Simulation summary

Q: What does rev-vdW-DF2 give for the decomposition of surface-bound HCOOH to surface-bound CHOH and oxygen adatom on Rh(111)?
A: The transition-state O–C bond length for the bond being broken is 2.00 Å, the transition-state imaginary-mode wavenumber with immobile slab atoms, sign dropped is 376 cm-1, the net Bader charge on the adsorbate in the activated complex is -0.52 e and the ZPVE correction to the forward barrier height is -0.04 eV.

Task: estimate the rev-vdW-DF2 result for the reaction CFO* → CF* + O* on Ir(211).
Answer: transition-state O–C bond length for the bond being broken 2.07 Å, transition-state imaginary-mode wavenumber with immobile slab atoms, sign dropped 383 cm-1, net Bader charge on the adsorbate in the activated complex -0.84 e and ZPVE correction to the forward barrier height -0.05 eV